DFT results

With DFT (PBE), we obtain for a freestanding sheet of Sc2 Se1 Te2 an ionization potential (IP) of 5.31 eV.
Calculations on a freestanding sheet of Bi5 Sb1 Se1 Te8 (-2% biaxial strain in its plane) with DFT (PBEsol) yield an ionization potential (IP) of 5.08 eV.
With DFT (PBE), we obtain for a freestanding sheet of Hf2 S3 Se5 Sn2 (remark: doubtful) an ionization potential (IP) of 5.94 eV.
With DFT (PBE), we obtain for a freestanding sheet of Ge1 S1 Se1 (remark: doubtful) an ionization potential (IP) of 6.02 eV.
Calculations on a sheet of SnSe2 with DFT (PBE) yield an ionization potential (IP) of 6.12 eV.
With DFT-LDA, we obtain for a sheet of ScGe2SbS5 (+2% uniaxial strain along a shortest lattice vector) (remark: doubtful) an ionization potential (IP) of 6.71 eV.
Calculations on a freestanding sheet of ordered Mo0.5W0.5Se2 with r2SCAN meta-GGA yield an ionization potential (IP) of 5.29 eV.
With HSE06@PBE, we obtain for a freestanding sheet of Ga1 S1 (on the lattice of GaSe) an ionization potential (IP) of 6.55 eV.
Calculations on a freestanding sheet of S2 Ti1 (on the lattice of TiSe2) with HSE06 hybrid DFT yield an ionization potential (IP) of 6.64 eV.
With HSE06@PBE, we obtain for a freestanding sheet of Br2 Mg1 an ionization potential (IP) of 8.13 eV.
With DFT (PBE), we obtain for a freestanding sheet of Bi2 Cd1 S6 Sn1 (remark: doubtful) an ionization potential (IP) of 6.32 eV.
With DFT (PBE), we obtain for a freestanding sheet of I1 Rb1 an ionization potential (IP) of 5.62 eV.
Calculations on a freestanding sheet of As1 F1 Pt1 with DFT (PBE) (remark: doubtful) yield an ionization potential (IP) of 6.04 eV.
With PBE+SOC, we obtain for a freestanding sheet of Bi2 Cd1 Se4 an ionization potential (IP) of 5.66 eV.
With rSCAN, we obtain for a freestanding sheet of Ge1 Se1 Sn1 Te1 (remark: doubtful) an ionization potential (IP) of 3.98 eV.
With DFT (PBE), we obtain for a freestanding sheet of Al1 Ga1 In2 Se6 (+6% biaxial strain in its plane) an ionization potential (IP) of 5.81 eV.
With HSEsol, we obtain for a sheet of CuF2 (+1.2% biaxial strain in its plane) an ionization potential (IP) of 9.86 eV.
With DFT (PBEsol), we obtain for a freestanding sheet of Mo1 Se2 (+1% biaxial strain in its plane) an ionization potential (IP) of 5.41 eV.
With PW91, we obtain for a freestanding sheet of Se1 Te1 Ti1 (remark: doubtful) an ionization potential (IP) of 5.33 eV.
With HSE06 hybrid DFT, we obtain for a freestanding sheet of Ag1 I1 an ionization potential (IP) of 6.50 eV.
With DFT (PBEsol), we obtain for a freestanding sheet of Cl1 Sc1 Te1 (remark: doubtful) an ionization potential (IP) of 4.62 eV.
Calculations on a freestanding sheet of Nb1 Re1 S6 W1 (+1% uniaxial strain in its plane, at right angles to a shortest lattice vector, other dimensions held) with DFT (PBE) yield an ionization potential (IP) of 5.71 eV.
Calculations on a freestanding sheet of Bi1 Sb1 Sn1 Te4 (+2% uniaxial strain in its plane, at right angles to a shortest lattice vector) with HSE06@PBE yield an ionization potential (IP) of 5.28 eV.
Calculations on a sheet of RuNiCl6 (-0.5% biaxial strain in its plane) with RPBE yield an ionization potential (IP) of 6.16 eV.